Simulation summary

[r2SCAN+rVV10] clean (2 × 1) Si(001) surface, gain peak (mostly the antisymmetric Ge-H stretch of GeH2 bonded to Ge) in the infrared difference spectrum (after less before, reacting groups only, field normal to the surface, 20 cm-1 line width) of the step Ge2H6(g) → Ge2H5* + H* (at the two atoms of one dimer (bare Ge and bare Ge)), 2.4 nm² supercell (remark: not checked against measurements; the product may have lower forms): infrared intensity gained (per cell, as that of one line of the same height) = 62 km/mol